First-principles data

CuGe$_2$As$_3$ (space group Imm2, #44), (100) facet, 7.9 Å thick / DFT (LDA) / electron work function: 5.03 eV
Ti$_2$RuNiGe$_2$ (space group Pmn2$_1$, #31), (110) facet, 9.7 Å thick / DFT-r2SCAN / electron work function: 4.23 eV
TaCrAlC (space group P63mc), (10-10) surface, 7.7 Å film / DFT-r2SCAN / electron work function: 4.31 eV
Ir$_4$Ni$_5$ (space group I4/mmm, #139), (110) facet, 22.0 Å thick / DFT-HSE06 / electron work function: 5.22 eV
Sc$_4$SnBiN$_2$ (space group P$\bar{6}$m2, #187), (11$\bar{2}$0) facet, 8.3 Å thick / EV93 / electron work function: 3.11 eV
IrNi$_5$ (space group Cm, #8), (010) facet, 3.8 Å thick / DFT-r2SCAN (remark: doubtful: the cell isn't fully relaxed) / electron work function: 4.46 eV
BaMg$_2$Zn$_2$Ge$_2$ (space group R$\bar{3}$m, #166), (11$\bar{2}$0) facet, 8.9 Å thick / DFT-HSE06 (remark: doubtful: this k-mesh is coarse for a metal) / electron work function: 3.35 eV
LaNi2GeN (space group Cmcm), (100) surface, 7.3 Å film / SG4 / electron work function: 3.55 eV